Computed values

PBEsol run on NbZr3CN3 (Amm2) finished: bulk modulus B = 273 GPa
LAK run on Th4N2Bi2SO (C222) finished: computed Eg^dir = 0.495 eV
PBEsol run on Al3GaBP5 (Cm), +1% uniaxial strain along [001] finished: directional harmonic mean hole mass ⟨1/mh*⟩⁻¹ = 0.296 mₑ, E_strained − E_unstrained = 0.623 meV atom⁻¹, stress along the uniaxial loading direction (positive for tension) = 1.113 GPa
r2SCAN run on TiGeO4 (I-4m2) finished: ΔHf = -2.5 eV/atom